First-principles data

We ran rev-vdW-DF2 on r2SCAN+rVV10 geometries on the reaction Al-O + HF → Al-F + H-O of one molecule with one Al-O bond in glassy Al2SiO5 (at one representative 1.8 Å Al–O bond, attacked Al coordinated by 4 O, leaving O by 1 Si and 2 Al at 92° and 138° to that bond) (remark: barely checked against measurements; a learned potential made the glass; other bonds change too; probably about 0.2 eV too low, to judge by coupled cluster on molecules; the search is unsure in glasses with a metal) and found that its energy of the transition state with respect to the separated reactants (free molecule and glass) is 1.29 eV and its ΔE‡ relative to the molecule's lowest minimum beside the bond is 0.41 eV.
We ran optB88-vdW//r2SCAN+rVV10 on the reaction O-H* + Ru(tmm)(CO)3 → O-Ru(CO)3(tmm·H)* (Ru(tmm)(CO)3 = tricarbonyl(trimethylenemethane)ruthenium) at a full inhibitor layer of 3-hexyne (bound by hexyne + H* → C6H11*; 3.0 per nm²) on hydroxylated ZrO2(-111) in the monoclinic phase, with 4.5 bridging OH/nm² (in-plane cell area 1.33 nm²) (remark: not checked against measurements) and found that its final-state energy with products adsorbed, relative to reactants at infinite separation is 2.21 eV.
When the elementary step WF* + H* → W* + HF* on tetragonal WSi2(112) with Si termination is calculated with harmonic transition-state theory on r2SCAN+rVV10//rev-vdW-DF2 (remark: the same calculation in rev-vdW-DF2 missed its lab check on barriers; a much lower path may exist), the log10(k_f/s⁻¹) at 200 °C, per site at unit coverages is -22.4, the log10(k_f/s⁻¹) at 300 °C, per site at unit coverages is -16.2, the log10(k_f/s⁻¹) at 400 °C, per site at unit coverages is -11.9 and the common logarithm of the rate constant of the back reaction in s⁻¹ per site, at 300 °C and unit coverages is 7.6.
We ran a collision-limit estimate on ωB97M(2)//PBE0-D3(BJ) with Lindemann falloff on the gas-phase reaction SiBr3N(CH3)2 → SiBr3NCH3 + CH3 (remark: not checked against measurements) and found that its common logarithm of an upper bound to k in s⁻¹ at 300 °C, N2 bath gas at 100 Pa is -14.2.
We ran rev-vdW-DF2 on c-CCCHCHCHCH/Mo(111) and found that its q_Bader(ads) is -1.58 e, its work function change upon adsorption at one adsorbate per 1.2 nm² is -0.34 eV and its highest unscaled harmonic adsorbate frequency ω_max is 3068 cm^-1.
When RP Ca3Ti2O7 (at zero stress) is calculated with DFT-LDA (remark: not checked against measurements), the energy relative to 2 perovskite CaTiO3 + 1 rock-salt CaO is 148.8 meV per formula unit.
When gaseous SiCl2(thf) (name: dichloro(tetrahydrofuran)silicon) is calculated with binary-encounter-Bethe (BEB) theory on Hartree-Fock orbitals with an ωB97M-V threshold (remark: not checked against measurements), the total ionisation cross section σ_ion for 70 eV electrons is 20.3 Å², the total ionisation cross section σ_ion for 100 eV electrons is 19.6 Å², the total ionisation cross section σ_ion for 200 eV electrons is 15.5 Å², the total ionisation cross section σ_ion for 500 eV electrons is 9.00 Å² and the total ionisation cross section σ_ion for 1000 eV electrons is 5.44 Å².
When a vacuum-separated HfO2 (100) slab containing 3 cation planes and constructed from the tetragonal structure (space group P42/nmc) (bare slab, Miller indices for a 3.6 × 3.6 × 5.2 Å cell) is calculated with one-shot HSE06 on r2SCAN+rVV10 orbitals and geometries (remark: not checked against measurements; the film left that phase as it relaxed, and what it became depends on the search; the k-mesh can miss a band edge), the ionization energy averaged over both surfaces is 7.82 eV, the χ (mean of both faces) is 2.60 eV and the calculated bandgap (counting any surface states) is 5.23 eV.
We ran HSE06 ΔSCF on r2SCAN geometries on B on Ga's site next to P on N's site in wurtzite GaN (P63mc) (charge 0, atom: Ga with 3 N at 1.93 to 1.94 Å and 1 P at 2.23 Å, 2.2 Å from the defect) (remark: such values missed their lab check, which had only other elements) and found that its Ga 2p XPS chemical shift relative to the defect-free host is -0.19 eV.
When the initial uptake of Hf(NO3)4 with no inhibitor on bare Cu(111) versus methylated amorphous SiO2 (a model of SiOCH), with 2.8 Si-CH3 and 1.4 OH per nm² (precursor at 10 Pa) is calculated with transition-state theory on rev-vdW-DF2//r2SCAN+rVV10 (no better than guessing on published processes) (remark: this method missed its lab check on sticking probabilities; first steps on ideal surfaces, not a film's selectivity; one patch of a glass that a learned potential made; the slab may have a lower form; this approach missed its lab check on selectivity; uptake on Cu(111) may be too high; uptake on SiOCH may be too high), the base-10 logarithm of the uptake rate on Cu(111) relative to SiOCH at 150 °C is 2.7, the base-10 logarithm of the uptake rate on Cu(111) relative to SiOCH at 250 °C is 3.5 and the base-10 logarithm of the uptake rate on Cu(111) relative to SiOCH at 350 °C is 4.0.
When wurtzite Al0.67Sc0.33N in which Ti replaces 2.08% of the cations and C replaces 2.08% of the anions (zero stress, single Al31Sc16TiCN47 SQS, homogeneous polarization switching via the nonpolar h-BN-like phase) is calculated with GGA-PBEsol (remark: not checked against measurements), the energy barrier for polarization reversal is 46.8 meV per formula unit, the ΔE(reversed − initial), same dopant site occupancy is 1.9 meV per formula unit and the c-axis spontaneous polarization, half the polarization change on switching is 105.6 μC/cm2.
When C on Si's site next to P on Si's site in α-quartz SiO2 (P3221) (charge +1, C1 symmetry, atom: the defect's P, with 4 O as neighbours) is calculated with r²SCAN, the Einstein wavenumber ν̃_E in the stiffest direction with the remaining atoms held fixed is 886 cm^-1, the Einstein wavenumber along the intermediate principal axis (all other atoms fixed) is 683 cm^-1 and the single-atom vibrational frequency in the softest direction with all other atoms frozen is 676 cm^-1.
We ran HSE on C_i in YAl3N4 (Cm, no. 8) (ordered phase of the alloy) and found that its shortest C–N separation, defect charge +4 is 1.21 Å, its shortest C–N separation, defect charge +2 is 1.33 Å, its shortest C–N separation, defect charge +1 is 1.23 Å, its shortest C–N separation, defect charge 0 is 1.32 Å, its shortest C–N separation, defect charge -1 is 1.40 Å and its shortest C–N separation, defect charge -2 is 1.51 Å.
We ran DFT-LDA on anatase TiO2 with 1 N for O and 1 interstitial H in 16 formula units (lowest arrangement found, stress-free, space group Pm, the ideal anatase cell's axes a ≤ b, single domain at 0 K and fixed strain) (remark: the same calculation in r2SCAN+rVV10 missed its lab check) and found that its secant permittivity along b between ±1 MV/cm is 52.5, its ΔP_b from 0 to 1 MV/cm (E ∥ b) is 4.56 μC/cm2 and its energy stored per unit volume in a 1 MV/cm field parallel to b is 2.28 J/cm³.
When dissociative attachment of a free electron to an isolated SbH molecule producing Sb and H⁻ is calculated with CCSD(T)//ωB97X-D3(BJ) (remark: not checked against measurements), the reaction threshold energy from thermochemistry at 0 K is 1.69 eV.
When a two-atom system of uncharged Fe and Ta in free space (lowest-energy state found, with respect to the isolated atoms) is calculated with scalar-relativistic PBE0 (remark: not checked against measurements), the interaction potential at an internuclear distance of 0.3 Å is 10387.1 eV, the interaction potential at an internuclear distance of 0.35 Å is 6883.4 eV, the interaction potential at an internuclear distance of 0.4 Å is 4648.6 eV, the interaction potential at an internuclear distance of 0.45 Å is 3225.1 eV, the interaction potential at an internuclear distance of 0.5 Å is 2301.2 eV and the interaction potential at an internuclear distance of 0.6 Å is 1235.1 eV.
We ran RPBE//rev-vdW-DF2 on the reaction Ru(PhEt)(chd)* + O* → Ru(PhEt)* + cyclo[CH(O)CH2CH2CHCHCH]* on Ru(10-15) (PhEt: ethylbenzene, chd: 1,3-cyclohexadiene) (remark: this method puts whole depositions too far uphill; a bond is so stretched that an adsorbate may be little more than its pieces) and found that its energy of reaction with all species adsorbed separately is 0.71 eV.
We ran HISS + transition-state theory with r2SCAN prefactors on an O vacancy holding two H in amorphous In-Ga-Zn oxide (In:Ga:Zn = 10:1:1) (mean over sites) (remark: a learned potential made the glass; not checked against measurements; in r2SCAN it would probably ionise first at some sites) and found that its log10(k/s⁻¹) of the lowest-barrier metal-to-metal H hop at 100 °C, q = 0 is -0.7, its log10(k/s⁻¹) of the lowest-barrier metal-to-metal H hop at 250 °C, q = 0 is 3.2 and its log10(k/s⁻¹) of the lowest-barrier metal-to-metal H hop at 400 °C, q = 0 is 5.3.
When an α-In2Se3-type Ga2S3 monolayer (at +4% biaxial strain, in a form that is polar, but stacked as AbBaC, on the polar form's lattice) is calculated with DFT-LDA (remark: not checked against measurements), the energy relative to the polar phase is 3.99 meV per 5-atom cell.
When BHBr2* → BBr2* + H* on W(110) is calculated with r2SCAN+rVV10//rev-vdW-DF2 (remark: not checked against measurements), the energy of reaction with all species adsorbed separately is 0.03 eV.
We ran HSE on oxygen vacancy (V_O) close to the interface between amorphous HfO2 and amorphous In3GaZn2O8 (1.2 Å into the amorphous HfO2 from interface 2, total charge +1, reaction: H in the O vacancy → the vacancy + H on a nearby anion) (remark: one path at one site in one model; not checked against measurements) and found that its E_a (forward) is 1.78 eV.
When a C atom (in C2H5; bonded to 2 H and C, and to O of the surface) of reacted AlEt3 (split into C4H10Al (on Ir and O) and C2H5 (on O)) on Ir(111), with a quarter layer of O in fcc hollows (2×2) (coverage 0.98 per nm²) is calculated with PBEsol ΔSCF on r2SCAN+rVV10 geometries (remark: its lab check passed, but had no case like this; other products may be lower), the C 1s core-level binding energy relative to E_F (calibrated against one experimental peak) is 285.82 eV.
When the gas-phase abstraction SiHCl3 + H → SiCl3 + H2 is calculated with ωB97X-D3(BJ), the activation entropy at 298 K and 1 bar relative to the separated reactants on the doublet surface is -86.8 J/(mol K) and the change in zero-point energy on going from the free reactants to the doublet transition state is -3.6 kJ mol⁻¹.
We ran scalar-relativistic PBE0 on an isolated pair of neutral Na and Sn atoms (lowest electronic state found, classical scattering by the repulsive part of the potential, by centre-of-mass energy) (remark: not checked against measurements) and found that its MTCS at 100 eV is 3.61 Å², its MTCS at 300 eV is 2.18 Å², its MTCS at 1000 eV is 1.06 Å² and its MTCS at 3000 eV is 0.502 Å².